Simulation summary

Q: What does hybrid DFT (HSE06) give for a tetragonal MnMgSe2(1 0 0) slab (No. 115) (top layer MgSe, then MnSe, from the bulk band edges)?
A: The VBM depth below vacuum is 6.65 eV.

Task: estimate the DFT (r2SCAN) result for a hexagonal OsNa2O4(21-30) slab (No. 189) (top layer O, then NaO (out of NaO2), O, Na, Os (out of NaOs) and O, from the bulk band edges).
Answer: VBM depth below vacuum 4.27 eV

Task: estimate the DFT (r2SCAN) result for a monoclinic GaNa3S3(1 0 -2) slab (No. 14) (top layer Na, then Na and 2 S, from the bulk band edges).
Answer: VBM depth below vacuum 4.63 eV

Q: What does hybrid DFT (HSE06) give for an orthorhombic AgLaSrTe3(0 0 1) slab (No. 63) (top layer a half layer of SrAgTe, then Te, from the bulk band edges)?
A: The VBM depth below vacuum is 5.29 eV.

Q: What does hybrid DFT (HSE06) give for a tetragonal BiCa2(1 0 1) slab (No. 139) (top layer Ca, then Ca and Bi, from the bulk band edges)?
A: The VBM depth below vacuum is 2.98 eV.

Q: What does r2SCAN+rVV10 give for the (0001) surface of WSe2 (P-6m2) (ending in Se over W, Se, Se, W, Se and Se, from the bulk band edges)?
A: The VBM depth below vacuum is 5.08 eV.
Experiment gives WSe2 (P63/mmc) an ionisation energy of 5.3 eV ((0001) face, photoemission).

Q: What does r2SCAN+rVV10 give for an orthorhombic Ca2SrBaS4(0 0 1) slab (No. 74) (top layer BaCaS2, then S, from the bulk band edges)?
A: The VBM depth below vacuum is 4.53 eV.

Task: estimate the hybrid DFT (HSE06) result for the (1 2 1) facet of botallackite (Cu2O3H3Cl) (top layer 3 O, then H3Cl, from the bulk band edges).
Answer: VBM depth below vacuum 7.10 eV